compound & symmetry & method & result \\
\hline
tetragonal Sn$_2$Pt$_2$La & P4/nmm, no. 129 & r2SCAN & density 11.18 g/cm³; mean distance to the nearest neighbour 2.810 Å; lattice constant a 4.627 Å; lattice constant c 10.63 Å; mean distance from the Sn site to its first shell of neighbours 2.672 Å \\
hexagonal Zn$_2$CoGe & P6$_3$/mmc, no. 194 & r2SCAN & density 7.961 g/cm³; mean distance to the nearest neighbour 2.429 Å; lattice constant a 3.975 Å; lattice constant c 7.999 Å; mean distance from the Co site to its 11 nearest neighbours 2.568 Å \\
orthorhombic Pd$_2$Au$_5$W & Fmmm, no. 69 & PBEsol & density 17.77 g/cm³; mean distance to the nearest neighbour 2.711 Å; lattice constant a 5.904 Å; lattice constant b 7.956 Å; lattice constant c 10.99 Å; mean distance from the Au site to its 12 nearest neighbours 2.842 Å \\
trigonal Al$_6$Cu$_2$CoRu & P3m1, no. 156 & r2SCAN & density 5.143 g/cm³; mean distance to the nearest neighbour 2.436 Å; lattice constant a 4.095 Å; lattice constant c 9.982 Å; mean distance from the Ru site to its 11 nearest neighbours 2.597 Å \\
TaW2Mo5 & P4/mmm & r2SCAN & density 13.40 g/cm³; mean distance to the nearest neighbour 2.741 Å; lattice constant a 6.338 Å; lattice constant c 6.344 Å \\
cubic VAg$_3$O$_4$ & P$\bar{4}$3m, no. 215 & r2SCAN & density 5.984 g/cm³; mean distance to the nearest neighbour 1.950 Å; lattice constant a 4.956 Å; mean distance from the V site to its 4 nearest neighbours 1.728 Å \\
Cu2InGaTe4 & Amm2 & r2SCAN & density 5.911 g/cm³; mean distance to the nearest neighbour 2.614 Å \\
tetragonal AuMnAgAsTe$_4$ & I$\bar{4}$, no. 82 & r2SCAN & density 6.239 g/cm³; mean distance to the nearest neighbour 2.712 Å; lattice constant a 6.358 Å; lattice constant c 12.45 Å; mean distance from the Au site to its 4 nearest neighbours 2.720 Å \\
monoclinic PtNiAg$_4$Se$_4$ & Cm, no. 8 & PBEsol & density 8.715 g/cm³; mean distance to the nearest neighbour 2.493 Å; lattice constant a 9.504 Å; lattice constant b 3.514 Å; lattice constant c 11.42 Å; β of the conventional cell 90.64 ° \\
tetragonal NiCo$_4$Fe$_4$Re & P4mm, no. 99 & PBEsol & density 10.44 g/cm³; mean distance to the nearest neighbour 2.433 Å; lattice constant a 2.688 Å; lattice constant c 15.49 Å; mean distance from the Re site to its 12 nearest neighbours 2.611 Å \\
monoclinic SnZn$_5$S$_5$Se & Pm, no. 6 & PBEsol & density 4.458 g/cm³; mean distance to the nearest neighbour 2.344 Å; lattice constant a 6.666 Å; lattice constant b 3.847 Å; lattice constant c 10.15 Å; β of the conventional cell 101.6 ° \\
orthorhombic Ga$_2$PdCo$_2$IrMn$_2$ & Fmm2, no. 42 & r2SCAN & density 10.43 g/cm³; mean distance to the nearest neighbour 2.555 Å; lattice constant a 8.447 Å; lattice constant b 8.471 Å; lattice constant c 11.85 Å \\